Q: What does DFT-r2SCAN give for Nb₂V₂PdIn (Cmm2) (2/2 SL)?
A: The theoretical energy gap is 0.00 eV.

Q: What does DFT (LDA) give for Ca2Cu2BiSb (P-4m2) (2 + 2 superlattice)?
A: The theoretical energy gap is 0.00 eV.

Task: estimate the DFT-r2SCAN result for Pt₃Au (Pm3̄m) (remark: doubtful).
Answer: mean density of states in a window of roughly ±0.4 eV centred on E_F 1.059 states/eV per atom

Q: What does PET-OMat-S (machine-learned potential) give for Ta₅VPdAu (Pm) (2/2 SL)?
A: The bulk modulus K is 185 GPa.

Q: What does PET-OMat-S (machine-learned potential) give for PdAu (R3̄m) (4/4 SL)?
A: The average volume per atom is 16.7 A^3/atom.

Q: What does MS-B86bl give for Hf₂Sn (I4/mcm) (remark: doubtful: it includes the strain energy of another functional's geometry)?
A: The enthalpy of formation is -0.35 eV per atom.

Task: estimate the DFT-r2SCAN result for Ge₂HfZrO₆ (Pc) (2/2 SL) (remark: doubtful).
Answer: direction-averaged hole mass m_h (harmonic mean) 1.731 m0

Task: estimate the DFT-HSE06 result for Zn₃Ir₃Co₂ (Pmmn) (2/2 SL) (remark: doubtful: the cell isn't fully relaxed).
Answer: mean density of states in a window of roughly ±0.4 eV centred on E_F 0.400 states/eV per atom, spin polarisation in the vicinity of the Fermi level -2.99 % and maximum atom-resolved spin moment 2.198 Bohr magnetons

Task: estimate the DFT (LDA) result for In₂Au₄BiSb (Amm2) (2/2 SL).
Answer: mean density of states in a window of roughly ±0.4 eV centred on E_F 0.387 states/eV per atom

Q: What does DFT-r2SCAN give for PtNiGe (P4/nmm)?
A: The enthalpy of formation is -0.39 eV per atom.

Task: estimate the M05-2X result for KRbBr₂F₂ (Cmme) (2/2 SL).
Answer: theoretical energy gap 6.40 eV

Task: estimate the vdW-DF2 result for V₂B₃ (Cmcm).
Answer: theoretical energy gap 0.00 eV

Task: estimate the CAM-B3LYP result for Zn2Cd2SeTe3 (R3m) (4 + 4 superlattice).
Answer: reflectivity at 589 nm 17.09 %, refractive index at 589 nm 2.409, extinction coefficient at 589 nm 0.000, refractive index at 193 nm 3.129 and extinction coefficient at 193 nm 1.228

Task: estimate the HISS result for Hf₂Zr₂MnFe₃ (P4mm) (2/2 SL) (remark: doubtful: the cell isn't fully relaxed).
Answer: theoretical energy gap 0.00 eV

Q: What does DFT-HSE06 give for Ag2SnAsP (P2/m) (1 + 1 superlattice)?
A: The mean density of states in a window of roughly ±0.4 eV centred on E_F is 0.296 states/eV per atom.

Task: estimate the HISS result for FeIr₂Co (P4/mmm).
Answer: theoretical energy gap 0.00 eV